2H-WS2 in P63/mmc, Se substituting for S, 1 in 16 / HSE06+D3(BJ) / substitution energy E_sub: 0.59 eV
LuCo3B2 in P6/mmm, neutral Co vacancy, 36-atom cell / r2SCAN / mean density of states in a window of roughly ±0.4 eV centred on E_F: 0.509 states/eV per atom